{"compound": "Bi12SnO20", "space_group": "No. 197", "method": "r²SCAN", "strongest infrared line [cm-1]": 219, "strongest infrared line's intensity [km/mol]": 9156, "total infrared intensity [km/mol]": 34417, "highest polar longitudinal frequency [cm-1]": 634}
{"compound": "Ba6TeSe5", "space_group": "No. 12", "method": "r2SCAN+rVV10 and r2SCAN", "strongest infrared line [cm-1]": 106, "strongest infrared line's intensity [km/mol]": 423, "total infrared intensity [km/mol]": 2175, "highest polar longitudinal frequency [cm-1]": 171}
{"compound": "C14H10MnN6Ni", "space_group": "No. 12", "method": "r2SCAN+rVV10 and HSE06", "strongest infrared line [cm-1]": 2175, "strongest infrared line's intensity [km/mol]": 416, "total infrared intensity [km/mol]": 2434, "highest polar longitudinal frequency [cm-1]": 3194}
{"compound": "Sr2InAlS5", "space_group": "No. 36", "method": "r²SCAN", "strongest infrared line [cm-1]": 381, "strongest infrared line's intensity [km/mol]": 469, "total infrared intensity [km/mol]": 3692, "highest polar longitudinal frequency [cm-1]": 512}
{"compound": "HfTi2Ni4Sb4", "space_group": "No. 121", "method": "r²SCAN", "strongest infrared line [cm-1]": 259, "strongest infrared line's intensity [km/mol]": 1119, "total infrared intensity [km/mol]": 3359, "highest polar longitudinal frequency [cm-1]": 288}
{"compound": "GaAlO3", "space_group": "Pna21", "method": "r²SCAN", "strongest infrared line [cm-1]": 458, "strongest infrared line's intensity [km/mol]": 334, "total infrared intensity [km/mol]": 3723, "highest polar longitudinal frequency [cm-1]": 852}
{"compound": "K3PtH5", "space_group": "No. 127", "method": "r²SCAN", "strongest infrared line [cm-1]": 1707, "strongest infrared line's intensity [km/mol]": 2267, "total infrared intensity [km/mol]": 7917, "highest polar longitudinal frequency [cm-1]": 1779}
{"compound": "MgNiF4", "space_group": "No. 109", "method": "r2SCAN+U and HSE06", "strongest infrared line [cm-1]": 457, "strongest infrared line's intensity [km/mol]": 617, "total infrared intensity [km/mol]": 1458, "highest polar longitudinal frequency [cm-1]": 590}